DFT results

Compound & Space group & Case & Method & Result \\
\hline
Ni$_4$Ga$_3$Ge & R3, no. 146 & neutral Ga$_{\mathrm{Ni}}$ defect (next to 6 Ga, 1 Ge and 6 Ni), simulation box of 32 atoms & SOGGA & density of states within about 0.4 eV of the Fermi energy 0.339 states/eV per atom \\
TaNbAu & Ima2 & - & r²SCAN & mean interatomic distance between tantalum and its 5 nearest neighbouring atoms 2.783 Å \\